DFT results

* rock-salt TlBr (Fm-3m): r2SCAN G 6 GPa, Young's modulus (Y) 18 GPa; vs observed: TlBr (CsCl type, Pm-3m): shear modulus = 8.96 GPa (single crystal, 298 K, Hill average of single-crystal constants, ultrasonic pulse); TlBr (Pm-3m): Young's modulus = 23 GPa
* YCuAs2 (yttrium copper arsenide) (P4/nmm, no. 129), (102) facet: RPBE E_ads(H) from RPBE -0.12 eV, E_ads(N) from RPBE 0.69 eV, hydrogen adsorption energy minus nitrogen adsorption energy calculated with the RPBE functional -0.81 eV
* CsSiN2H(110) (Immm, no. 71): r²SCAN+rVV10 surface energy σ 0.19 J/m^2
* Ir3Si (iridium silicide) (I4/mcm, no. 140), (101) facet: r2SCAN E_vac − E_F 5.09 eV
* GaAs:Zn ([Zn] = 10^17.8 cm⁻³, growth temperature 850 °C, anion share 1): our DFT code (r²SCAN) (remark: in holes, at the solubility limit) common logarithm of the doping limit per cubic centimetre 20.28
* PdCd (P4/mmm): PBEsol E_f -0.43 eV per atom
* Sn in strained Al22Ga26N48 (ε = −1%): HSE (32% exact exchange) energy relative to the unstrained binaries 27 meV per cation
* K2BiF5 (Cmcm): r2SCAN E_f -2.83 eV per atom
* CuPS3 (P42/mnm, no. 136): r2SCAN magnetic moment per atom 0.00 μ_B/atom
* CrTiO5 (chromium titanium oxide) (P4/n, no. 85): r²SCAN+rVV10 magnetic moment per atom 0.00 μ_B/atom
* BaNiS2 (barium nickel sulfide) (P4/nmm, no. 129): PBE calculated density 4.95 g/cm3, formation energy with respect to competing phases 29 meV per atom, cohesive energy 4.42 eV per atom, total density of states (TDOS) at E_F 0.35 per eV per atom; vs observed: density = 4.93 g/cm³ (tetragonal, single crystal, from cell volume, X-ray)
* BaLa2O4 (Fd-3m): PBE E_f -3.17 eV per atom
* CsMgH3 (cesium magnesium hydride) (R-3m, no. 166): r2SCAN calculated energy band gap 3.26 eV
* Sr2SbI (R-3m): r²SCAN+rVV10 V/N 39.4 Å³ per atom
* Cs2NaInF6:Cr3+ (2 GPa): VASP and PySCF (embedded CASSCF) E(²E_g) 2.443 eV, Stokes shift (4T2) 0.341 eV, photon energy of the emitted light 1.404 eV
* CdTe with 10% ZnTe, doped with 10^18.9 cm⁻³ Li, grown at 1000 °C with anion share 1 and 10^0 bar of hydrogen, annealed at 600 °C: VASP (PBEsol) log10 hole carrier concentration (cm-3) 19.17, E_A − E_V 0.0493 eV, log10 of the compensating charge concentration in cm⁻³ 16.94, log10 concentration at the solubility limit (at./cm³) 21.39, supersaturation Δμ -0.678 eV